| Formula | Space group | System | Method | Remark | Result |
|---|---|---|---|---|---|
| Ta2NbW6Al3 | Immm | - | PET-OMAD-S (machine-learned potential) | doubtful: it relaxed to a cell whose proportions differ from the given one's by over 8% | E_f 0.14 eV per atom |
| Cd₄Mg₂S₃Se₃ | P3m1, no. 156 | neutral missing selenium atom (next to 3 Cd and 1 Mg), 48 atoms per supercell | M06-SX | - | theoretical maximum gap around the Fermi energy 1.728 eV; theoretical occupied-unoccupied gap 1.728 eV |
| AlIrNiY₂ | Imm2, no. 44 | (100) facet, thickness t = 8.3 Å | HSE06 | - | work function 3.45 eV |
| As₃BiGa₄ | Amm2, no. 38 | arsenic-site germanium (site 1 of 2), with 8.33% germanium | r²SCAN | - | cell parameter a 4.100 Å; b-axis length 8.269 Å; lattice constant c 11.73 Å; avg. dopant–NN distance (4 neighbors) 2.450 Å; relative change in volume per atom -0.367 % |
| CrGeO4 | I41md | - | PBEsol+DMFT | - | maximum dynamically screened moment of a d shell in the paramagnetic state 1.996 Bohr magnetons; maximum equal-time d-shell moment 2.359 Bohr magnetons |
| S₃SeTaTl₃ | R3m, no. 160 | neutral missing sulfur atom, 32-atom cell, μi = μi(pure element) | PBEsol | - | E_form 3.99 eV |
| AgLaMg₂ | F4̄3m, no. 216 | magnesium-site aluminum (next to 4 Ag and 4 Mg), 1/16 substitution | HSE06 | - | D(E) averaged from about 0.4 eV below to about 0.4 eV above EF 0.427 states/eV per atom |
| CrGe₅Ni₁₂ | C2/m, no. 12 | near configuration | PET-OMat-S (machine-learned potential) | - | energy change ΔE on forming the pair from isolated defects -0.055 eV |
| InLa₃NiS₇ | P6₃, no. 173 | sulfur-site antimony (site 1 of 3), 1/14 substitution | PBEsol | not the ground state; doubtful | theoretical maximum gap around the Fermi energy 0.821 eV |
| Ge₂NbV₂Zr | P4mm, no. 99 | - | r²SCAN | - | cell parameter a 3.649 Å; lattice constant c 7.234 Å |
| Ba₃O₉W₂ | R3̄c, no. 167 | tungsten-site zinc, 1/4 substitution | PBE0 | doubtful: the run may have ended in a false, metastable or unconverged electronic or spin state | theoretical maximum gap around the Fermi energy 2.220 eV; theoretical occupied-unoccupied gap 0.000 eV |
| Ti2Ni3Si4 | P21/c | Hf substituting for Ti, 1 in 8 | r2SCAN+SOC | doubtful: it includes the strain energy of another functional's geometry | substitution energy -0.15 eV |